First-principles data

AlN, Y_Al–Vac_N, charge 0, spin 1/2, about Cs symmetry, nucleus: N with 4 Al at 1.87 to 1.89 Å, 4.18 Å from the atom with the most spin, mean of 2 alike
functional: r2SCAN on HSE06 geometries
remark: in a test radical the isotropic part was over 25% off the all-electron value
¹⁴N Fermi contact hyperfine constant: 8.87 MHz
dipolar hyperfine coupling T of ¹⁴N (A∥ = A_iso + 2T): 1.11 MHz

BN (space group No. 216), Ni_B defect, charge -1, spin 1, about Cs symmetry, nucleus: N with 3 B at 1.50 to 1.51 Å and 1 Ni at 1.82 Å, 1.82 Å from the atom with the most spin, mean of 2 alike
functional: PBEsol on HSE06 geometries
¹⁴N Fermi contact hyperfine constant: 4.78 MHz
dipolar hyperfine coupling T of ¹⁴N (A∥ = A_iso + 2T): 4.42 MHz
¹⁴N nuclear quadrupole coupling constant: -0.92 MHz
Voronoi spin population of the atom: 0.152 electrons

GaN, Mn_Ga–Vac_N, charge +3, spin 2, about Cs symmetry, nucleus: N with 1 Mn at 1.91 Å and 3 Ga at 1.97 to 1.99 Å, 1.91 Å from the atom with the most spin
functional: DD-PBE0 on HSE06 geometries
¹⁴N Fermi contact hyperfine constant: -2.63 MHz
dipolar hyperfine coupling T of ¹⁴N (A∥ = A_iso + 2T): -1.59 MHz
¹⁴N nuclear quadrupole coupling constant: 1.01 MHz
Voronoi spin population of the atom: -0.051 electrons

beta-Si3N4 (space group P63/m), Hg on Si's site, charge 0, spin 1, about Cs symmetry, nucleus: N with 2 Si at 1.71 Å and 1 Hg at 2.16 Å, 3.15 Å from the atom with the most spin
functional: r2SCAN on HSE06 geometries
remark: in a test radical the isotropic part was over 25% off the all-electron value
¹⁴N Fermi contact hyperfine constant: 15.3 MHz
dipolar hyperfine coupling T of ¹⁴N (A∥ = A_iso + 2T): 12.4 MHz